* γ-indium monoselenide in R3m, free-standing 2D crystal, N = 2 layers: PBE+D3(BJ) cleaving energy 0.31 J m-2
* Pb3Sn2S5 in C2/m, (010) surface, 8.4 Å film: PBEsol valence band maximum below the vacuum level 4.57 eV
* CuSnO₂ in P4mm, free-standing 2D crystal, 1-layer: LDA ΔHf -0.91 eV per atom
* VFe in R-3m: PBE theoretical bandgap 0.00 eV
* (100)-oriented ordered Ga₀.₈Al₀.₂Sb surface in Imm2, film thickness 8.8 Å: PBE valence band maximum below the vacuum level 4.61 eV
* Mg3S2Se in P-3m1, Te substituting for Se, 1 in 4: LDA lattice parameter along the a axis 3.725 Å, lattice parameter c 9.116 Å, average of the 6 shortest interatomic distances from the doping site 2.764 Å, lattice volume change on a per-atom basis 2.540 %
* Li5NCl2 in R-3m: PBEsol volume per atom 13.3 Å³ per atom
* InGaAl₂O₆ in R3, neutral vacancy on the O sublattice (3-fold site), 40-atom supercell: PBE average outward displacement of the defect's nearest neighbors -0.047 Å, largest displacement of a host atom 0.482 Å